First-principles data

| Compound | System | Method | Remark | Result |
|---|---|---|---|---|
| bare TiN(100) surface | Al atom (in C4H10AlO; bonded to O and C, and to 2 N and 2 Ti of the surface) of the adsorbed product of the step AlMe2(OiPr) → AlMe(OiPr)* + Me*, coverage 0.86 per nm² | PBEsol ΔSCF on r²SCAN+rVV10 geometries | its lab check passed, but had no case like this; the program warned about the relaxation's electronic state; its calibration, in a metal, may not carry over; the product may have lower forms | core-level Al 2p3/2 binding energy (from the Fermi level, calibrated to one measured line) 73.94 eV |
| bare AlN(10-10) surface | surface Al atom (bonded to 3 N, and to C of the adsorbate; 0.1 Å above the adsorbate-free surface's top heavy atom) beside reacted AlMe2(OiPr) (split into C4H10AlO (on Al and N) and CH3 (on Al)), coverage 0.59 per nm² | r²SCAN ΔSCF on r²SCAN+rVV10 geometries | its lab check passed, but had no case like this; its calibration, in a metal, may not carry over; other products may be lower | core-level Al 2p3/2 binding energy (from the vacuum level of the adsorbate-free surface, calibrated to one measured line) 77.47 eV |